compound  symmetry  case  functional  result  measured
PtSe2  R-3m  -  r²SCAN+rVV10  lattice constant a 3.708 Å; lattice constant c 33.20 Å; density 8.896 g/cm³; mean distance to the nearest neighbour 2.510 Å; mean spacing of the layers 5.533 Å  PtSe2 (P-3m1): density 9.53 g/cm³
beta-YPS  -  substitutional Mn impurity at the Y site, substitution level 1/6  hybrid DFT (HSE06)  lattice constant a 6.827 Å; lattice constant b 8.830 Å; lattice constant c 4.708 Å; mean distance from the doped site to its 6 nearest neighbours 2.060 Å; change in volume per atom -3.416 %  -
MgRuAs  Pnma  Sn substituting for As, 1 in 8  DFT (r2SCAN)  lattice constant a 6.702 Å; lattice constant b 4.095 Å; lattice constant c 7.212 Å; mean distance from the doped site to its 9 nearest neighbours 2.800 Å; change in volume per atom 2.405 %  -
Cd3Ga2HfO8  P1  Ag substituting for Cd (site 3 of 3), 1 in 6  DFT (r2SCAN)  lattice constant a 3.356 Å; lattice constant b 5.963 Å; lattice constant c 9.126 Å; mean distance from the doped site to its 4 nearest neighbours 2.172 Å; change in volume per atom -1.576 %  -
Ti2Mo3  R-3m  substitutional niobium impurity at the molybdenum site (Nb_Mo) (8-fold site), 1 in 21  DFT (r2SCAN)  lattice constant a 4.447 Å; lattice constant c 13.86 Å; mean distance from the doped site to its 8 nearest neighbours 2.737 Å; change in volume per atom 0.550 %  -
TiS2  I41/amd  Sb substituting for Ti, 1 in 8  DFT (PBEsol)  lattice constant a 6.899 Å; lattice constant c 9.714 Å; mean distance from the doped site to its 6 nearest neighbours 2.552 Å; change in volume per atom 3.985 %  -
CdSnPAs  I212121  Ge substituting for As, 1 in 10  DFT (r2SCAN)  lattice constant a 5.998 Å; lattice constant b 6.057 Å; lattice constant c 11.83 Å; mean distance from the doped site to its 4 nearest neighbours 2.604 Å; change in volume per atom -0.005 %  -
ω-WB2  -  substitutional cadmium impurity at the tungsten site (Cd_W), 1 in 16  DFT (r2SCAN)  lattice constant a 3.015 Å; lattice constant c 14.09 Å; mean distance from the doped site to its 10 nearest neighbours 2.464 Å; change in volume per atom 1.173 %  -
Sr2AlNbO6  Fm-3m  Rh substituting for Al, 1 in 4  DFT (r2SCAN)  lattice constant a 7.827 Å; mean distance from the doped site to its 6 nearest neighbours 1.986 Å; change in volume per atom 1.533 %  -
ordered Ta0.5Nb0.5W  F-43m  substitutional zirconium impurity at the tantalum site (Zr_Ta), 12.5% Zr  DFT (r2SCAN)  lattice constant a 6.458 Å; mean distance from the doped site to its 8 nearest neighbours 2.824 Å; change in volume per atom 0.515 %  -
Sc6Ru5Sn  Immm  -  DFT (r2SCAN)  lattice constant a 4.562 Å; lattice constant b 6.615 Å; lattice constant c 13.64 Å; density 7.211 g/cm³; mean distance to the nearest neighbour 2.751 Å; shortest distance between two atoms 2.725 Å  -
ordered Cd0.125Zn0.875S  Pm  substitutional chlorine impurity at the sulfur site (Cl_S) (site 6 of 8), 1 in 16  DFT (r2SCAN)  lattice constant a 6.682 Å; lattice constant b 3.856 Å; lattice constant c 12.81 Å; mean distance from the doped site to its 4 nearest neighbours 2.557 Å; change in volume per atom 1.763 %  -
In5GaAs3Sb3  Cm  -  DFT (PBEsol)  lattice constant a 16.34 Å; lattice constant b 4.410 Å; lattice constant c 10.49 Å  -
Sr4N2BrI  R-3m  substitutional oxygen impurity at the nitrogen site (O_N), 1 in 8  DFT (r2SCAN)  lattice constant a 3.966 Å; lattice constant c 45.03 Å; mean distance from the doped site to its 6 nearest neighbours 2.678 Å; change in volume per atom -0.898 %  -
Y2Pt4NiGa3  C222  substitutional gold impurity at the platinum site (Au_Pt) (site 2 of 3), 1 in 12  DFT (r2SCAN)  lattice constant a 5.711 Å; lattice constant b 5.696 Å; lattice constant c 10.99 Å; mean distance from the doped site to its 8 nearest neighbours 2.708 Å; change in volume per atom 0.519 %  -
La6RhCo2  P-31m  Zr substituting for La, 1 in 18  DFT (r2SCAN)  lattice constant a 7.073 Å; lattice constant c 6.606 Å; mean distance from the doped site to its 3 nearest neighbours 2.564 Å; change in volume per atom -2.317 %  -
CaAl2O4  P21/m  C substituting for O (site 2 of 4), 1 in 32  hybrid DFT (HSE06)  lattice constant a 5.563 Å; lattice constant b 3.787 Å; lattice constant c 7.066 Å; mean distance from the doped site to its 4 nearest neighbours 2.037 Å; change in volume per atom 1.121 %  -
Nb2WCN2  P-6m2  substitutional phosphorus impurity at the nitrogen site (P_N), 1 in 8  DFT (r2SCAN)  lattice constant a 2.982 Å; lattice constant c 8.767 Å; mean distance from the doped site to its 6 nearest neighbours 2.351 Å; change in volume per atom 3.925 %  -
NiAg5Cu6Sn4  Pm  -  DFT (PBEsol)  lattice constant a 4.814 Å; lattice constant b 4.439 Å; lattice constant c 11.68 Å  -
Li2AcBS4  I-42m  substitutional strontium impurity at the actinium site (Sr_Ac), 1 in 4  DFT (r2SCAN)  lattice constant a 6.358 Å; lattice constant c 7.486 Å; mean distance from the doped site to its 8 nearest neighbours 3.108 Å; change in volume per atom -0.363 %  -
Ir4Rh  C2/m  substitutional silver impurity at the rhodium site (Ag_Rh), 1 in 6  DFT (r2SCAN)  lattice constant a 8.594 Å; lattice constant b 3.842 Å; lattice constant c 6.078 Å; mean distance from the doped site to its 12 nearest neighbours 2.755 Å; change in volume per atom 0.672 %  -
MgZn6S3Te4  Cm  substitutional iodine impurity at the tellurium site (I_Te) (site 3 of 4), 1 in 12  DFT (r2SCAN)  lattice constant a 17.96 Å; lattice constant b 4.190 Å; lattice constant c 10.11 Å; mean distance from the doped site to its 4 nearest neighbours 2.863 Å; change in volume per atom 1.145 %  -
Ba2Ag2S2Se  P-1  Te substituting for S, 1 in 10  DFT (r2SCAN)  lattice constant a 4.492 Å; lattice constant b 6.399 Å; lattice constant c 7.765 Å; mean distance from the doped site to its 2 nearest neighbours 2.763 Å; change in volume per atom 1.633 %  -
Ti4Co7Ge3Si3  R3m  substitutional gold impurity at the cobalt site (Au_Co) (12-fold site), 1 in 14  DFT (r2SCAN)  lattice constant a 10.70 Å; lattice constant c 6.568 Å; mean distance from the doped site to its 12 nearest neighbours 2.653 Å; change in volume per atom 2.353 %  -